First-principles data

Task: estimate the HISS result for Ba₃Al₂In₄ [C2/m] (external pressure of 6 GPa).
Answer: density of states within about 0.2 eV of the Fermi level 0.336 states/eV per atom